First-principles data

Within DFT-HSE06, cubic aluminum antimonide (sheared by +2.25% between the [110] and [001] axes) is found to have a wavenumber of the lowest-lying optical phonon at the Brillouin zone centre (negative if imaginary) of 316.6 cm-1.

Sn₃VS₇Te (P3m1) (constrained to the Sn₃ZrS₇Te lattice) was studied in rVV10, where its wavenumber of the lowest-lying optical phonon at the Brillouin zone centre (negative if imaginary) equals 16.58 cm-1.